First-principles data

According to MACE-MPA-0 (machine-learned potential), YNbSn [P4/nmm] (remark: doubtful: the cell is unstable against strain in DFT) has an elastic stiffness coefficient c44 of 47.15 GPa and a Poisson's ratio (Voigt–Reuss–Hill average) of 0.300. According to r2SCAN+SOC, a (100)-oriented Au2CuSn3 surface [C2/m] (19.5 Å thick) has a calculated bandgap energy of 0.00 eV.